First-principles data

clean cubic TaN(100) in a distorted geometry, surface Ta atom (bonded to 5 N, and to C of the adsorbate; 0.6 Å below the adsorbate-free surface's top heavy atom) beside intact adsorbed pyridine, coverage 0.65 × 10¹⁴ cm⁻² by PBEsol ΔSCF on r²SCAN+rVV10 geometries (remark: its lab check passed, but had no case like this; the thin slab distorts; the surface is metastable, as it has a lower form; the slab is probably too thin, so it may be 0.4 eV off) -> core-level Ta 4f7/2 binding-energy shift (relative to the substrate's own line) -0.21 eV